crystal & space group & method & mean distance from the Gd site to its 7 nearest neighbours [Å] \\
\hline
LuGdO$_{4}$ & Cm & DFT-PBEsol & 2.336 \\